First-principles data

We ran r2SCAN+rVV10 on C6H3ClN2O5 (P21) and found that its chlorine electric field gradient (Vzz) is 36.9 ×10²¹ V/m², its asymmetry parameter of the electric field gradient at Cl is 0.12, its magnitude of e²qQ/h at the Cl site is 72.8 MHz and its position of the highest-frequency peak in the chlorine NQR spectrum is 36.5 MHz.

We ran hybrid DFT (HSE06) on Bi3Mn2O7 (No. 4) and found that its calculated smallest direct band-gap energy Eg,dir is 2.72 eV and its calculated band gap with SOC is 2.33 eV.